First-principles data

YTi6Sn4 (10-11) surface [R-3m], t_film = 14.5 Å; PBEsol; density of electronic states g(E) within roughly 0.2 eV on either side of the Fermi level 1.235 states/eV per atom
YCuS2 (100) surface [Pnma], t_film = 19.9 Å; PBEsol; specific surface energy 0.57 J m-2
Ti3B4 [C2/m], Cl substituting for B (9-fold site), 1 in 20; r2SCAN; energy of substitution 3.41 eV
Mo2NiAl9 [P1]; HSE12s; density of electronic states g(E) within roughly 0.4 eV on either side of the Fermi level 0.379 states/eV per atom